Computed values

gas-phase dissociative electron attachment e⁻ + TiCl(OMe)2 → TiCl(OMe)⁻ + OCH3 / B2GP-PLYP-D3(BJ)//ωB97X-D3(BJ) (remark: not checked against measurements; spin-contaminated) / thermochemical threshold energy at 0 K 3.90 eV
gas-phase dissociative ionization e⁻ + SiF4(NHMe2) → SiF3(NHMe2)⁺ + F + 2 e⁻ / PBE0-D3(BJ)//ωB97X-D3(BJ) (remark: not checked against measurements) / thermochemical threshold energy at 0 K 11.68 eV